DFT results

## ordered Sn0.5Si0.5Pb (No. 160)
DFT-PBEsol results
remark: doubtful: the cell and its end members may not have kept one structure
SnSi3–SnPb3 mixing energy (R3m endmembers as reference): 139.4 meV/atom